W3AgO8 (space group C2/m) | TASK | density of states within about 0.4 eV of the Fermi energy 0.282 states/eV per atom
CoNiCu<sub>3</sub> (space group No. 8) | r²SCAN | density of states within about 0.4 eV of the Fermi energy 0.574 states/eV per atom | spin polarization ratio near the Fermi energy -49.29 % | largest on-site spin moment 1.992 Bohr magnetons | relative energy E<sub>rel</sub> (reference: I4mm ordering) -0.675 meV atom⁻¹
NiCo<sub>5</sub>Ge<sub>3</sub> (space group No. 193), at 4 GPa | LDA | density of states within about 0.4 eV of the Fermi energy 1.047 states/eV per atom | spin polarization ratio near the Fermi energy -7.49 % | largest on-site spin moment 0.205 Bohr magnetons
SrCa<sub>3</sub>Ru<sub>2</sub>Ga<sub>2</sub> (space group No. 8) | SG4 | density of states within about 0.4 eV of the Fermi energy 0.681 states/eV per atom